Y$_{2}$CoMnCSi$_{2}$ (No. 8) / revTPSS / density of states within about 0.2 eV of the Fermi energy 0.472 states/eV per atom
Ca2Au2AsSb (P3m1) / HSE (remark: doubtful: it includes the strain energy of another functional's geometry) / formation energy per atom -0.90 eV per atom
La$_{2}$CoLiC (No. 123) / optB88-vdW / computed electronic band gap 0.00 eV
RbLiH2Br2Cl2 (C2), +1.2% uniaxial strain along [010] / HSEsol / computed electronic band gap 5.58 eV
Sc$_{4}$TiTe$_{3}$ (No. 221) / GGA-PBEsol (remark: doubtful) / maximum local spin moment 0.465 μB
GdCr4C4 (I4/m) / SevenNet-0 (machine-learned potential) / formation energy per atom -0.27 eV per atom
Nb$_{2}$MoO$_{8}$ (No. 35), uniaxially strained by -3.6% along [010] / TPSS / computed electronic band gap 1.60 eV
MgHf$_{2}$C (No. 160) / SevenNet-0 (machine-learned potential) / lowest zone-center optical phonon frequency (negative if imaginary) 82.29 cm^-1